DFT results

formula & space group & method & DOS at E$_{F}$ [per eV per atom] \\
\hline
Mg$_{13}$Mn & C2/m, no. 12 & r2SCAN & 0.40 \\